6-layer stack of BN in Ab Bc Ca Ab Ca Bc stacking, sites lettered from the bottom, anions in capitals / r²SCAN+rVV10 / spacing between the facing atomic planes of layers 1 and 2 (from the bottom): 3.277 Å / spacing between the facing atomic planes of layers 2 and 3 (from the bottom): 3.263 Å / spacing between the facing atomic planes of layers 3 and 4 (from the bottom): 3.260 Å / spacing between the facing atomic planes of layers 4 and 5 (from the bottom): 3.263 Å / spacing between the facing atomic planes of layers 5 and 6 (from the bottom): 3.277 Å
stack of 6 WS₂ monolayers in AbA BcB CaC BcB CaC BcB order, sites lettered from the bottom, anions in capitals / r²SCAN+rVV10 / spacing between the facing atomic planes of layers 1 and 2 (from the bottom): 3.130 Å / spacing between the facing atomic planes of layers 2 and 3 (from the bottom): 3.119 Å / spacing between the facing atomic planes of layers 3 and 4 (from the bottom): 3.117 Å / spacing between the facing atomic planes of layers 4 and 5 (from the bottom): 3.118 Å / spacing between the facing atomic planes of layers 5 and 6 (from the bottom): 3.129 Å
a 4-layer stack of GaS in AbbA BaaB AccA CaaC stacking, sites lettered from the bottom, anions in capitals / LDA (remark: not checked against measurements) / spacing between the facing atomic planes of layers 1 and 2 (from the bottom): 3.058 Å / spacing between the facing atomic planes of layers 2 and 3 (from the bottom): 3.017 Å / spacing between the facing atomic planes of layers 3 and 4 (from the bottom): 3.059 Å